* GaN: GaN with 2 C added and 1 N removed, structure 46fb1d: PBEsol energy from the start -0.46 eV
* Si: the Si(001) surface with 6 F added, structure 471c60: PBEsol energy from the start -1.66 eV
* SiC: 4H-SiC with 3 C and 1 H added, and 1 Si removed, in charge state +1, structure a1c6fc: PBEsol energy from the start -10.03 eV
* HfO2: polar orthorhombic HfO2 with 1 N added and 3 O removed, in charge state −1, structure 3a6e03: PBEsol energy from the start -0.55 eV
* CdTe: CdTe with 1 As and 3 Se added, and 3 Te removed, in charge state +1, structure e595dd: PBEsol energy from the start 0.17 eV
* TiN: the TiN(001) surface with 3 O added, structure 382420: r2SCAN energy from the start -0.79 eV
* Ru: the Ru(0001) surface with 1 C, 1 Ru and 3 H added, structure 95068c: r2SCAN energy from the start -0.20 eV
* SiO2: α-quartz with 1 N and 1 O added, in charge state −2, structure f1e522: PBEsol energy from the start 1.18 eV
* ZrO2: monoclinic ZrO2 with 1 C added and 3 O removed, in charge state −1, structure ee7a66: PBEsol energy from the start 0.64 eV
* AlN: AlN with 1 Ge, 1 O and 1 H added, and 1 Al and 2 N removed, structure d46039: PBEsol energy from the start -2.92 eV
* Cu: the Cu(111) surface with 1 Cl, 2 O and 1 H added, structure f6fb2f: PBEsol energy from the start -0.79 eV
* MoS2: monolayer MoS2 with 1 Mo and 2 S removed, structure f53725: PBEsol energy from the start 1.57 eV
* Al2O3: α-Al2O3 with 1 Hf, 2 O and 1 H added, and 1 Al removed, in charge state +2, structure f24704: PBEsol energy from the start 1.03 eV